* triclinic K₂Ag₂TiS₄ in P1, No. 1: r²SCAN E_rel (reference: C222 ordering, 100% unlike pairs) 101.8 meV atom⁻¹
* orthorhombic Rb₂Li₂ZrS₄ in C222, No. 21, C222 atomic arrangement with 50% mixed pairs: MACE-MPA-0 (machine-learned potential) E_rel (reference: C222 ordering, 100% unlike pairs) -6.653 meV atom⁻¹
* Cs2Cu2HfSe4 in P2, C222 order with 50% unlike pairs: HSE E_rel (reference: C222 ordering, 100% unlike pairs) 47.15 meV atom⁻¹
* K2Au2ZrTe4 in C2: HSE (remark: doubtful: it includes the strain energy of another functional's geometry) E_rel (reference: C222 ordering, 100% unlike pairs) 123.4 meV atom⁻¹